GGA-PBEsol run on Ti4AlGaC2 (P-6m2), 1 + 1 superlattice finished: V/N = 13 Å3/atom
revPBE+D3(BJ) run on CsRbSe (P4/nmm), 1 + 1 superlattice finished: theoretical E_gap = 2.2 eV
r²SCAN run on ordered ZrSi0.5Ge0.5O4 (I-4, no. 82) (remark: doubtful) finished: harmonic average of the effective mass of holes over crystal directions = 1.532 m0
GGA-PBE run on fcc Pd finished: theoretical E_gap = 0.0 eV [experiment: band gap = 0 eV (a metal, no gap)]
LAK run on WSSe, isolated sheet, bilayer, parallel stacking, S over Se (remark: doubtful) finished: electron affinity = 3.2 eV
r²SCAN run on SnVSe4 (P2/m, no. 10) finished: electronic DOS in a window of about ±0.4 eV centered on the Fermi energy = 0.518 states/eV per atom, DOS spin polarization near E_F = 51.27 %, maximum local spin moment = 1.398 μ_B
BLYP run on ZnAlPS (R3m) finished: harmonic average of the effective mass of holes over crystal directions = 0.363 m0
RPBE+D3 run on BiSbSTe2, sheet finished: enthalpy of formation = -0.2 eV per atom
GGA-PBE run on chalcopyrite MgGeAs2 finished: enthalpy of formation = -0.3 eV per atom
PBE+D3(BJ) run on InGaS2, sheet finished: lattice parameter along the a axis = 3.728 Å, average nearest-neighbor distance ⟨d_NN⟩ = 2.446 Å, separation of the outermost nuclei along the surface normal = 4.949 Å
optB88-vdW run on SnS2, isolated sheet finished: electron affinity = 5.5 eV
GGA-PBE run on MoCrN2 (P-3m1, no. 164) (remark: doubtful) finished: electronic DOS in a window of about ±0.4 eV centered on the Fermi energy = 0.686 states/eV per atom
HSE run on MoSSe, isolated sheet, bilayer, parallel stacking, S over Mo (remark: doubtful) finished: electron affinity = 3.5 eV
PBE+D3 run on BeSiCS, isolated sheet (remark: doubtful) finished: electron affinity = 4.5 eV
rev-vdW-DF2 run on PbBr2, isolated sheet, bilayer, parallel stacking, Br over Pb finished: theoretical E_gap = 2.6 eV
GGA-PBEsol run on Pt3As (I4/mmm, no. 139) finished: electronic DOS in a window of about ±0.4 eV centered on the Fermi energy = 0.560 states/eV per atom